Compound  Symmetry  Theory  Result
B4 Ni1 Y1  Cmmm, orthorhombic  DFT (r2SCAN)  Im ε_inter at ħω = 0.5 eV 45; Im ε_inter at ħω = 0.75 eV 27; Im ε_inter at ħω = 1 eV 20; Im ε_inter at ħω = 1.25 eV 15; Im ε_inter at ħω = 1.5 eV 11; Im ε_inter at ħω = 2 eV 12
Cr1 Mo1 O6 Ti1  P42nm, tetragonal  r2SCAN+U  mh (∥ ab) 2.3 mₑ; effective hole mass along the crystallographic c axis 3.5 mₑ